Computed values

Compound  Symmetry  System  Method  Result
ordered Si0.5Ge0.5  #8  -  r²SCAN  cell parameter a 13.01 angstrom; b-axis lattice constant 3.924 angstrom; c lattice constant 5.549 angstrom
YAlO3  #167  (11-20)-oriented surface, 5.3-Å-thick slab  PBE  EA 2.3 eV
La2ScInO6  #14  (010)-oriented surface, 5.9-Å-thick slab  r²SCAN+rVV10  EA 2.4 eV
PtCu2  #164  (11-20)-oriented surface, 4.0-Å-thick slab  PBEsol  density of states N(E) averaged over approximately EF ± 0.2 eV 0.844 states/eV per atom
W2GeSi  P-6m2  (11-20) surface, 4.7 Å film  r²SCAN  vacuum work function 4.6 eV
ordered Cd0.5Zn0.5SnO3  #146  point defect V_Zn⁰, 40-atom supercell, elemental reference states  MACE-MPA-0+D3(BJ) (machine-learned potential)  E_form 4.9 eV
HfSnO4  #88  -  MACE-MPA-0+D3(BJ) (machine-learned potential)  V/N 11 Å³/atom
InSc3N4  Pmm2  Mn substituting for Sc (site 3 of 3), under +2% of biaxial strain in the (001) plane ({10-10} on the underlying hexagonal axes), 1 in 12  r²SCAN  substitutional energy 3.6 eV
Na3BSe3  #15  -  r²SCAN  effective mass of electrons 1.49 m₀
MoSiC2  #186  (11-20)-oriented surface, 4.7-Å-thick slab  rev-vdW-DF2  vacuum work function 4.9 eV
Ta2NbC2Si  I4mm  (110) surface, 6.6 Å film  PBE  calculated band-gap energy 0.0 eV
Cs2GeCl6  -  (111) film, about 11 Å thick, with lithium in place of the outermost cesium  LDA  E_vac − E_VBM 7.8 eV